[r2SCAN] Ca2Ga [C2/m, no. 12]: current spin polarization P (majority minus minority) = 0.00 %, smallest principal value of the plasma frequency tensor = 2.21 eV, highest Drude plasma frequency along any direction = 3.14 eV, ρλ = 27.8 10⁻¹⁶ Ω m², ρλ along the best axis = 20.3 10⁻¹⁶ Ω m², ρ × λ (worst-case axis) = 34.2 10⁻¹⁶ Ω m²
[r2SCAN+rVV10] KTbTe3Zn [Cmcm, no. 63] (remark: 4f moments left out): net magnetic moment μ = 0.00 μ_B/atom
[r2SCAN] K2PbO3 [Cmc21], (111) surface: γ_surf = 0.55 J m⁻²
[HSE06] Hf3O12Ra4Ti [P4/mmm, no. 123]: calculated SOC-corrected band gap = 3.16 eV, mass density = 9.61 g cm⁻³, energy relative to competing phases = 18 meV/atom
[r2SCAN] AlN2Ti3 MAX phase, spin-orbit: if heavy: r2SCAN resistivity of a square wire of width 8 nm at 300 K, including any spin-orbit correction = 78.8 μΩ-cm
[r2SCAN+rVV10] ordered Bi2Te2.5S0.5 [Cm, no. 8]: κ_lat along the a axis at 300 K from the phonon Boltzmann equation in r2SCAN = 0.48 W m⁻¹ K⁻¹, lattice contribution to the thermal conductivity along b at 300 K (Boltzmann transport, r2SCAN meta-GGA) = 1.42 W m⁻¹ K⁻¹, lattice thermal conductivity along the c axis at 300 K (BTE, r2SCAN) = 1.35 W m⁻¹ K⁻¹, Λ_50 at 300 K (phonon BTE, r2SCAN) = 29.3 nm, direction-averaged phonon thermal conductivity of the isotopically pure crystal at 300 K from the Boltzmann transport equation with r2SCAN = 1.07 W m⁻¹ K⁻¹, 4-phonon to total scattering rate ratio for heat-carrying modes (phonon BTE, r2SCAN, 300 K) = 9.1 %
[r2SCAN+rVV10] Cu2Te4Tl2Zr [C2/m, no. 12]: shear modulus = 19 GPa, modulus of elasticity = 48 GPa
[Meep, on r2SCAN] SrNi2Ge [P63/mmc]: wire-grid polarizer extinction ratio at 193 nm = 21.1 dB, wire-grid transmission for the passed polarisation at 193 nm = 27 %